Simulation summary

Crystal; System; Functional; Remark; Result
normal Ge–Ge bond carrying 2 additional H atoms close to the interface of Ge(001) with nitrided GeO2; 1.1 Å into the Ge from interface 2; HSE06; one site in one model; "net spin polarization N↑ − N↓ in charge state +1 1 Bohr magnetons; maximum Hirshfeld spin moment on a single atom (Ge), charge state +1 0.41 Bohr magnetons"
V_O with added N near the a-HfO2/a-InGaZn4O7 interface; 0.2 Å into the amorphous HfO2 from interface 1; HSE06; "one site in one model; the passivant doesn't stay bonded at the defect"; "net spin polarization N↑ − N↓ in charge state +5 0.00 Bohr magnetons; length of the shortest bond formed by the N atom, with O, charge state +5 1.235 Å; IAO-based partial atomic charge on N at total charge +5 0.33 e"
near-interfacial V_O in an amorphous HfO2/Al2O3 bilayer, both layers amorphous; 0.1 Å into the amorphous Al2O3 from interface 1, at a site bonded to 1 Al + 2 Hf; HSE06; one site in one model; "net spin polarization N↑ − N↓ in charge state -1 1 Bohr magnetons; minimum Hf–Hf distance across the vacancy (q = -1) 2.95 Å; maximum Hirshfeld spin moment on a single atom (Hf), charge state -1 0.47 Bohr magnetons"
an O vacancy with added H near the interface of amorphous La2O3 on amorphous SiO2; 1.6 Å into the amorphous SiO2 from interface 1; HSE06; "one site in one model; the passivant doesn't stay bonded at the defect; the defect moves or rebonds away from this site; its depth differs with its charge"; "net spin polarization N↑ − N↓ in charge state +3 0.00 Bohr magnetons; length of the shortest bond formed by the H atom, with O, charge state +3 0.978 Å; IAO-based partial atomic charge on H at total charge +3 0.36 e"
O interstitial near the amorphous HfO2/amorphous SiO2 interface; 5.0 Å into the amorphous SiO2 from interface 1, bonded to 1 O + 1 Si at charge 0, bonded to 2 Si at charge -2; HSE06; one site in one model; "net spin polarization N↑ − N↓ in charge state -2 0.00 Bohr magnetons; length of the shortest bond formed by the O atom, with Si, charge state -2 1.624 Å; IAO-based partial atomic charge on O at total charge -2 -0.95 e"
Zn on Si's site near the interface of amorphous SiO2 on amorphous InGaZnO4; 0.5 Å into the amorphous SiO2 from interface 2, at a site bonded to 4 O; HSE06; one site in one model; "net spin polarization N↑ − N↓ in charge state -2 0.00 Bohr magnetons; length of the shortest bond formed by the Zn atom, with O, charge state -2 1.869 Å; IAO-based partial atomic charge on Zn at total charge -2 1.52 e"
N_i near the SiO2/Si3N4 interface; 1.2 Å into the amorphous SiO2 from interface 1, bonded to 1 N at charge +3, bonded to 3 Si at charge -3; HSE06; "one site in one model; the defect moves or rebonds away from this site; its depth differs with its charge"; "net spin polarization N↑ − N↓ in charge state -1 0.00 Bohr magnetons; length of the shortest bond formed by the N atom, with Si, charge state -1 1.708 Å; IAO-based partial atomic charge on N at total charge -1 -1.17 e"
Sn substituting for Ga near the a-Al2O3/a-InGa3Zn2O8 interface; 0.7 Å into the amorphous InGa3Zn2O8 from interface 1, at a site bonded to 4 O; HSE06; one site in one model; "net spin polarization N↑ − N↓ in charge state +1 0.00 Bohr magnetons; length of the shortest bond formed by the Sn atom, with O, charge state +1 1.938 Å; IAO-based partial atomic charge on Sn at total charge +1 1.79 e"
one N atom on free-standing single-layer 1H-WS2 with an opposite-face S divacancy of minimal separation; at the transition state for passing through; HSE06-D3(BJ) on r2SCAN+rVV10 geometries; bonds of the sheet break open; "total m_spin 1 Bohr magnetons; theoretical Γ–Γ electronic gap with 79 membrane atoms per supercell 0.81 eV"
As dangling bond backed by one each of As, Ga and In, with an S atom added, near the interface of Al2O3 on As-terminated In0.5Ga0.5As(001); 0.9 Å into the In0.5Ga0.5As from interface 1, the upper As-terminated (001) face of In0.5Ga0.5As against Al2O3; HSE06; "one site in one model; the passivant also bonds to other atoms"; "net spin polarization N↑ − N↓ in charge state +1 0.00 Bohr magnetons; length of the shortest bond formed by the S atom, with As, charge state +1 2.263 Å; IAO-based partial atomic charge on S at total charge +1 -0.23 e"
dangling bond on nitrogen bridging two silicon atoms, with fluorine introduced, near the interface of a Si2N2O film on (001)-oriented Si; 4.6 Å into the amorphous Si2N2O from interface 1; HSE06; one site in one model; "net spin polarization N↑ − N↓ in charge state 0 0.00 Bohr magnetons; length of the shortest bond formed by the F atom, with N, charge state 0 1.441 Å; IAO-based partial atomic charge on F at total charge 0 -0.25 e"
an N vacancy near the interface of Si3N4 on GaN(1-100); 5.2 Å into the amorphous Si3N4 from interface 2, at a site bonded to 3 Si; HSE06; "one site in one model; its rebonding leaves an atom further out short of a bond"; "net spin polarization N↑ − N↓ in charge state +3 0.00 Bohr magnetons; minimum Si–Si distance across the vacancy (q = +3) 3.05 Å"